When Ba on the C site (BaC) in 4H-SiC (on the 2b site with 4 Si neighbours at a mean 1.88 Å) is calculated with r2SCAN with HSE06 band edges (remark: a charge may not be stable), the zero-phonon transition energy for hole capture by the q = +1 defect is 1.94 eV, the reorganisation energy λ for hole capture by a centre of charge +1 is 0.23 eV, the average phonon energy for hole capture in charge state +1 is 78 meV, the Huang–Rhys factor S (lower bound, hole capture, q = +1) is 2.9, the classical activation energy for non-radiative capture of a hole by the defect with charge +1 is 3.26 eV and the emission linewidth at 300 K for hole capture by the +1 charge state is 0.33 eV.
When a substitutional Zn atom (ZnC) in diamond (C) is calculated with DD-RSH-CAM, the zero-phonon transition energy for hole capture by the q = -2 defect is 3.20 eV, the reorganisation energy λ for hole capture by a centre of charge -2 is 0.14 eV, the average phonon energy for hole capture in charge state -2 is 127 meV, the Huang–Rhys factor S (lower bound, hole capture, q = -2) is 1.1, the classical activation energy for non-radiative capture of a hole by the defect with charge -2 is 16.98 eV and the emission maximum assuming radiative hole capture by a center of charge -2 is 3.06 eV.
When In on Ge's site in rutile GeO2 (P42/mnm) is calculated with r2SCAN with HSE06 band edges + a polaron self-interaction correction (remark: this method missed its lab check on levels), the ZPL of the conduction-band-to-defect transition (initial charge state 0) is 3.09 eV, the relaxation energy E_rel (electron capture, initial charge 0) is 1.05 eV, the ⟨ħω⟩ (e⁻ capture, initial q = 0) is 64 meV, the lower bound on the Huang–Rhys factor S for electron capture in charge state 0 is 16.4, the classical barrier height Eb for radiationless electron capture at defect charge 0 is 0.99 eV and the emission bandwidth at 300 K for electron capture by a center of charge 0 is 0.66 eV.
We ran r2SCAN+rVV10 with HSE06 band edges on an interstitial Ni atom (Niᵢ) in 2H-WSe₂ (P6₃/mmc) (remark: a lower state may be missing) and found that its ZPL of the conduction-band-to-defect transition (initial charge state +1) is 1.33 eV, its relaxation energy E_rel (electron capture, initial charge +1) is 0.03 eV and its emission bandwidth at 300 K for electron capture by a center of charge +1 is 0.09 eV.
When an interstitial Co atom (Coᵢ) in monoclinic HfO₂ (P2₁/c) is calculated with DD-RSH-CAM (remark: a lower state may be missing; this method missed its lab check on levels), the zero-phonon transition energy for hole capture by the q = +1 defect is 4.32 eV, the reorganisation energy λ for hole capture by a centre of charge +1 is 1.03 eV, the average phonon energy for hole capture in charge state +1 is 62 meV, the Huang–Rhys factor S (lower bound, hole capture, q = +1) is 16.4, the classical activation energy for non-radiative capture of a hole by the defect with charge +1 is 2.65 eV and the emission maximum assuming radiative hole capture by a center of charge +1 is 3.30 eV.
When Ti on the Cd site (TiCd) in wurtzite CdSe is calculated with r2SCAN+rVV10 with HSE06 band edges (remark: this method missed its lab check on levels), the ZPL of the conduction-band-to-defect transition (initial charge state +2) is 0.79 eV, the relaxation energy E_rel (electron capture, initial charge +2) is 0.29 eV, the ⟨ħω⟩ (e⁻ capture, initial q = +2) is 23 meV, the lower bound on the Huang–Rhys factor S for electron capture in charge state +2 is 12.6, the classical barrier height Eb for radiationless electron capture at defect charge +2 is 0.21 eV and the emission bandwidth at 300 K for electron capture by a center of charge +2 is 0.30 eV.
We ran DD-RSH-CAM on W on the Sc site (WSc) in C-type Sc₂O₃ (on the 8a site with 6 O neighbours at a mean 2.12 Å) and found that its ZPL of the conduction-band-to-defect transition (initial charge state +3) is 3.97 eV, its relaxation energy E_rel (electron capture, initial charge +3) is 1.17 eV, its ⟨ħω⟩ (e⁻ capture, initial q = +3) is 89 meV, its lower bound on the Huang–Rhys factor S for electron capture in charge state +3 is 13.1, its classical barrier height Eb for radiationless electron capture at defect charge +3 is 1.69 eV and its free-to-bound emission peak (radiative electron capture, initial q = +3) is 2.81 eV.
When I on the S site (IS) in 2H-WS₂ (P6₃/mmc) is calculated with DD-RSH-CAM (remark: this method missed its lab check on levels), the zero-phonon transition energy for hole capture by the q = 0 defect is 1.17 eV, the reorganisation energy λ for hole capture by a centre of charge 0 is 0.10 eV, the average phonon energy for hole capture in charge state 0 is 25 meV, the Huang–Rhys factor S (lower bound, hole capture, q = 0) is 4.2, the classical activation energy for non-radiative capture of a hole by the defect with charge 0 is 2.71 eV and the emission maximum assuming radiative hole capture by a center of charge 0 is 1.06 eV.
When W on the Nb site (WNb) in ferroelectric NbLiO₃ (R3c) is calculated with r2SCAN with HSE06 band edges, the zero-phonon transition energy for hole capture by the q = 0 defect is 4.23 eV, the reorganisation energy λ for hole capture by a centre of charge 0 is 0.63 eV, the average phonon energy for hole capture in charge state 0 is 58 meV, the Huang–Rhys factor S (lower bound, hole capture, q = 0) is 10.8, the classical activation energy for non-radiative capture of a hole by the defect with charge 0 is 5.15 eV and the emission linewidth at 300 K for hole capture by the 0 charge state is 0.50 eV.
We ran DD-RSH-CAM on Ba on the Mg site (BaMg) in MgO and found that its ZPL of the conduction-band-to-defect transition (initial charge state +1) is 6.79 eV, its relaxation energy E_rel (electron capture, initial charge +1) is 1.23 eV, its ⟨ħω⟩ (e⁻ capture, initial q = +1) is 73 meV, its lower bound on the Huang–Rhys factor S for electron capture in charge state +1 is 16.8, its classical barrier height Eb for radiationless electron capture at defect charge +1 is 6.31 eV and its free-to-bound emission peak (radiative electron capture, initial q = +1) is 5.56 eV.
We ran r2SCAN with HSE06 band edges + a polaron self-interaction correction on Na on the Al site (NaAl) in Al₇ScN₈ (Cm) (an ordered alloy, on the 2a site with 4 N neighbours at a mean 1.91 Å) (remark: a lower state may be missing) and found that its ZPL of the conduction-band-to-defect transition (initial charge state -1) is 3.25 eV, its relaxation energy E_rel (electron capture, initial charge -1) is 0.67 eV, its ⟨ħω⟩ (e⁻ capture, initial q = -1) is 77 meV, its lower bound on the Huang–Rhys factor S for electron capture in charge state -1 is 8.7, its classical barrier height Eb for radiationless electron capture at defect charge -1 is 2.50 eV and its emission bandwidth at 300 K for electron capture by a center of charge -1 is 0.56 eV.
When As on the Ca site (AsCa) in α-CaF₂ is calculated with HSE06 hybrid DFT, the zero-phonon transition energy for hole capture by the q = 0 defect is 5.92 eV, the reorganisation energy λ for hole capture by a centre of charge 0 is 2.59 eV, the average phonon energy for hole capture in charge state 0 is 36 meV, the Huang–Rhys factor S (lower bound, hole capture, q = 0) is 72.6, the classical activation energy for non-radiative capture of a hole by the defect with charge 0 is 1.08 eV and the emission maximum assuming radiative hole capture by a center of charge 0 is 3.34 eV.
We ran r2SCAN with HSE06 band edges on an interstitial Ru atom (Ruᵢ) in Cu₂O (Pn-3m) (remark: a lower state may be missing; the guest may have taken a host atom's site) and found that its zero-phonon transition energy for hole capture by the q = 0 defect is 1.16 eV, its reorganisation energy λ for hole capture by a centre of charge 0 is 0.27 eV, its average phonon energy for hole capture in charge state 0 is 18 meV, its classical activation energy for non-radiative capture of a hole by the defect with charge 0 is 0.72 eV and its emission linewidth at 300 K for hole capture by the 0 charge state is 0.29 eV.
When N on the O site (NO) in cubic In₂O₃ is calculated with DD-RSH-CAM (remark: this method missed its lab check on levels), the zero-phonon transition energy for hole capture by the q = -1 defect is 2.90 eV, the reorganisation energy λ for hole capture by a centre of charge -1 is 1.02 eV, the average phonon energy for hole capture in charge state -1 is 49 meV, the Huang–Rhys factor S (lower bound, hole capture, q = -1) is 20.6, the classical activation energy for non-radiative capture of a hole by the defect with charge -1 is 0.87 eV and the emission maximum assuming radiative hole capture by a center of charge -1 is 1.89 eV.
We ran r2SCAN with HSE06 band edges on La on the Ti site (LaTi) in anatase (TiO₂) (remark: this method missed its lab check on levels) and found that its ZPL of the conduction-band-to-defect transition (initial charge state 0) is 2.57 eV, its relaxation energy E_rel (electron capture, initial charge 0) is 1.35 eV, its ⟨ħω⟩ (e⁻ capture, initial q = 0) is 52 meV, its lower bound on the Huang–Rhys factor S for electron capture in charge state 0 is 25.9, its classical barrier height Eb for radiationless electron capture at defect charge 0 is 0.28 eV and its emission bandwidth at 300 K for electron capture by a center of charge 0 is 0.71 eV.
When vanadium on the Zr site in baddeleyite (ZrO₂) is calculated with HSE06 hybrid DFT (remark: this method missed its lab check on levels), the ZPL of the conduction-band-to-defect transition (initial charge state 0) is 2.79 eV, the relaxation energy E_rel (electron capture, initial charge 0) is 1.27 eV, the ⟨ħω⟩ (e⁻ capture, initial q = 0) is 79 meV, the lower bound on the Huang–Rhys factor S for electron capture in charge state 0 is 16.1, the classical barrier height Eb for radiationless electron capture at defect charge 0 is 0.45 eV and the free-to-bound emission peak (radiative electron capture, initial q = 0) is 1.52 eV.